transition-state theory on r2SCAN+rVV10 predicts that MoO2Cl2 adsorbed on a full inhibitor layer of butylphosphonic acid (bound by BuPO3H2 + OH* → PC4H10O3* + H2O; 3.4 per nm²), less one molecule per cell, on OH-terminated amorphous SiO₂ (4.1 OH nm⁻²) (surface cell area 1.45 nm²) (remark: not checked against measurements; one patch of a glass that a learned potential made; the slab has a lower form; with estimated vibrations) has an Arrhenius activation energy of molecular desorption at 400 °C of 1.09 eV, a lg(A/s⁻¹) for desorption of the undissociated molecule, T = 400 °C of 17.3, a common logarithm of k_des in s⁻¹ for the molecularly adsorbed species leaving intact at 250 °C of 6.7, a common logarithm of k_des in s⁻¹ for the molecularly adsorbed species leaving intact at 400 °C of 9.1 and a common logarithm of k_des in s⁻¹ for the molecularly adsorbed species leaving intact at 550 °C of 10.6.